Computed values

wurtzite AlN [P63mc], Ge on Al's site next to Si on Al's site, charge -1, spin 1/2, about Cs symmetry, nucleus: N with 1 Si at 1.68 Å and 2 Al at 1.84 Å, 2.62 Å from the atom with the most spin; DD-PBE0 on HSE06 geometries (remark: this charge is never the stable one); isotropic part of the nitrogen-14 hyperfine tensor: 32.4 MHz; ¹⁴N anisotropic hyperfine constant b (A∥ = a + 2b): 3.43 MHz; ¹⁴N nuclear quadrupole coupling constant: 0.98 MHz; spin density integrated over the atom's Voronoi cell: 0.081 electrons